| crystal | symmetry | case | method | remark | surface energy γ [J m-2] |
|---|---|---|---|---|---|
| americium phosphide(001) surface | Fm-3m | 11.3 Å film | SCAN+rVV10 | doubtful: it includes the strain energy of another functional's geometry | 1.04 |